tetragonal Ba2Sr4MgIn [P4mm, no. 99]
functional: DFT (PBEsol)
remark: doubtful
ΔH_mix relative to BaSr2Mg (P4mm) and BaSr2In (P4mm): -4.548 meV atom⁻¹